| crystal | symmetry | system | method | result |
|---|---|---|---|---|
| (100)-oriented orthorhombic CrV$_{5}$ surface | Cmmm | slab thickness = 6.2 Å | r2SCAN meta-GGA | γ$_{surf}$ 2.89 J m⁻² |
| monoclinic Au$_{4}$Cu$_{5}$Ti | C2/m | - | MACE-MPA-0 (machine-learned potential) | ΔE$_{f}$ -0.09 eV atom⁻¹ |
| (100)-oriented orthorhombic La$_{2}$Sb surface | Pnma | slab thickness = 10.3 Å | r2SCAN meta-GGA | mean nearest-neighbour distance 3.265 Å; film thickness measured between the outermost atomic centers 9.711 Å; smallest interatomic separation 3.201 Å |
| Hf2SnGeO8 | I-4m2 | - | GGA-PBEsol | CBM effective mass 0.41 m_0 |
| (110)-oriented tetragonal Al$_{3}$NiRh$_{2}$ surface | P4/mmm | slab thickness = 6.3 Å | r2SCAN meta-GGA | density of electronic states g(E) within roughly 0.2 eV on either side of the Fermi level 0.377 states/eV per atom |
| (110)-oriented CsCl-type RhSm surface | - | slab thickness = 4.8 Å | PBEsol+DMFT | maximum PM-phase persistent d-shell moment 0.063 μ_B; largest instantaneous d-shell magnetic moment 1.186 μ_B; quasiparticle mass renormalization 1.068 |
| monoclinic Ga$_{3}$B$_{5}$In$_{4}$P$_{8}$As$_{4}$ | C2 | - | r2SCAN meta-GGA | E$_{mix}$ (ref. Ga$_{2}$InP$_{2}$As and B$_{2}$InP$_{2}$As, both Pmm2) 38.25 meV per atom |
| (110)-oriented monoclinic ordered Ba$_{0.5}$Sr$_{1.5}$Cu surface | C2/m | slab thickness = 8.3 Å | r2SCAN meta-GGA | mean nearest-neighbour distance 2.852 Å; film thickness measured between the outermost atomic centers 7.365 Å; smallest interatomic separation 2.347 Å |